Calculated properties

1. ordered Sn0.125Ge0.375Si0.5C (space group R3m): PBEsol+D3 directional harmonic mean hole mass ⟨1/mh*⟩⁻¹ 0.451 m_0
2. BP (space group P63/mmc): SCAN (remark: doubtful: the gap is so narrow that the bands may be inverted) directional harmonic mean hole mass ⟨1/mh*⟩⁻¹ 0.264 m_0
3. In2AlPAs2 (space group P3m1): DFT (PBE) directional harmonic mean hole mass ⟨1/mh*⟩⁻¹ 0.085 m_0, G_Hill 31.86 GPa, isotropic Young's modulus in the Voigt–Reuss–Hill (VRH) scheme 80.92 GPa, single-crystal elastic constant C11 106.8 GPa, single-crystal elastic constant C12 37.34 GPa
4. Al3In3P5As (space group P1): DFT (PBE) directional harmonic mean hole mass ⟨1/mh*⟩⁻¹ 0.291 m_0, enthalpy of mixing ΔH_mix from the R3 end members In6P5As and Al6P5As 12.91 meV/atom
5. 6R-PbI2, atomically thin sheet, 2L: PBE+D3(BJ) directional harmonic mean hole mass ⟨1/mh*⟩⁻¹ 1.785 m_0
6. Cs2Pd2PtSe4 (space group Fmmm): rev-vdW-DF2 (remark: doubtful) directional harmonic mean hole mass ⟨1/mh*⟩⁻¹ 1.895 m_0
7. Li2Ga2SO3 (space group Pc): WC (remark: doubtful) directional harmonic mean hole mass ⟨1/mh*⟩⁻¹ 3.243 m_0
8. Ga2TeSe (space group P63mc): DFT-LDA directional harmonic mean hole mass ⟨1/mh*⟩⁻¹ 0.154 m_0